First-principles data

Calculations on Co7Ag [Fm-3m] with MACE-MPA-0 (machine-learned potential) yield a heat of formation of 0.23 eV/atom.
With r2SCAN meta-GGA, we obtain for lanthanum fluoride [P63/mmc] a heat of formation of -4.53 eV/atom. Experimentally, LaF3 (P-3c1) has a formation enthalpy of -1761 kJ/mol (298 K).
Calculations on Zr4WN4 [I4/m] with PET-OMAD-S (machine-learned potential) yield a heat of formation of -1.58 eV/atom.
Calculations on VMn3Pd12 [P4/mmm] with DFT (PBEsol) yield a heat of formation of -0.22 eV/atom.
With rev-vdW-DF2, we obtain for NbRe2S4Se2 [P3m1] a heat of formation of -0.53 eV/atom.
Calculations on CaLaAuCu [F-43m] with optB86b-vdW yield a heat of formation of -0.50 eV/atom.
Calculations on In5N4P [R3m] with MACE-MPA-0 (machine-learned potential) yield a heat of formation of 0.08 eV/atom.
Calculations on W4SiC [P4/mcc] with PET-MAD-S 1.6 (machine-learned potential) yield a heat of formation of 0.11 eV/atom.
With PBEsol+D3(BJ)-ATM, we obtain for MoRh4 [I4/mmm] a heat of formation of -0.09 eV/atom.
With r2SCAN meta-GGA, we obtain for HfNbS3Te [P3m1] (remark: doubtful: it includes the strain energy of another functional's geometry) a heat of formation of -1.20 eV/atom.
Calculations on lithium hexafluoroplumbate [R3] with DFT-LDA (remark: doubtful: it includes the strain energy of another functional's geometry) yield a heat of formation of -2.56 eV/atom.
Calculations on Sc3AlIn2F14 [Imm2] with r2SCAN meta-GGA yield a heat of formation of -3.64 eV/atom.
With vdW-DF2, we obtain for BaS6 [C2/c] (remark: doubtful: it includes the strain energy of another functional's geometry) a heat of formation of -0.76 eV/atom.
Calculations on LaRhH6 [R-3m] with RPA@r²SCAN yield a heat of formation of -0.42 eV/atom.
Calculations on Y3Ru2Sn [P4/mmm] with r2SCAN meta-GGA yield a heat of formation of -0.50 eV/atom.
Calculations on AgInSe2 [P42/m] with HSE06 hybrid DFT yield a heat of formation of -0.49 eV/atom. In experiments on AgInSe2 (I-42d), the formation enthalpy is -241.8 kJ/mol.
With vdW-DF2, we obtain for IrNTe [P21/c] (remark: doubtful: it includes the strain energy of another functional's geometry) a heat of formation of 0.55 eV/atom.
Calculations on MnCo4Ga3 [P4/mmm] with SOGGA11 yield a heat of formation of -0.21 eV/atom.
Calculations on Ba2BiPbS6 [P4/mmm] with DFT (PBEsol) yield a heat of formation of -0.81 eV/atom.
With DFT (PBEsol), we obtain for Pb3HgTe4 [P4/mmm] a heat of formation of -0.26 eV/atom.
With vdW-DF2, we obtain for Sn2Sc2Te5 [P-3m1] a heat of formation of -0.82 eV/atom.
Calculations on RhCo2Ru2Al5 [P4/mmm] with DFT (PBEsol) yield a heat of formation of -0.71 eV/atom.
Calculations on Y4O4IBr3 [I4mm] with rev-vdW-DF2 yield a heat of formation of -3.18 eV/atom.
With MACE-MPA-0 (machine-learned potential), we obtain for Ca2CrN3 [P-1] a heat of formation of -1.02 eV/atom.
With r2SCAN meta-GGA, we obtain for MgHg2ZnTe4 [P3m1] a heat of formation of -0.48 eV/atom.
With r2SCAN meta-GGA, we obtain for Lu4Sc2RhO12 [P1] a heat of formation of -3.16 eV/atom.
With mBEEF, we obtain for LiIr2AuO6 [R3] a heat of formation of -0.64 eV/atom.
Calculations on Hf2TaCo9 [R-3m] with rMS-RPBEl (remark: doubtful: it includes the strain energy of another functional's geometry) yield a heat of formation of -0.16 eV/atom.
With optB88-vdW, we obtain for BaSrGe2Se4 [P2/m] a heat of formation of -1.26 eV/atom.
With PET-OMAD-S (machine-learned potential), we obtain for Zn2InBi2 [I4/mmm] a heat of formation of 0.09 eV/atom.
With TPSS, we obtain for KCaNb2O6 [Cmmm] (remark: doubtful: it includes the strain energy of another functional's geometry) a heat of formation of -2.59 eV/atom.
With DFT-LDA, we obtain for Be4FeGe [F-43m] a heat of formation of -0.14 eV/atom.